Calculated properties

Crystal  Space group  Case  Functional  Remark  Isotropic part of the ¹¹⁵In hyperfine interaction [MHz]  Axial hyperfine parameter b for indium-115 (with A∥ = a + 2b) [MHz]
bixbyite In2O3  -  Zn-for-In substitution paired with a Zr-for-In substitution, charge +1, spin 1/2, on the In site with 6 O at a mean 2.19 Å and the In site with 6 O at a mean 2.19 Å, about C1 symmetry, nucleus: In with 6 O at 2.15 to 2.19 Å, 2.17 Å from the atom with the most spin  DD-PBE0 on HSE06 geometries  the isotropic part lacks core polarization  -113  -3.20
cubic InP  F-43m, No. 216  In-on-P antisite defect, charge +1, spin 3/2, about Td symmetry, nucleus: In with 4 In at 2.84 to 2.85 Å, part of the defect and with the most spin  PBEsol on HSE06 geometries  the isotropic part lacks core polarization  -93.5  0.00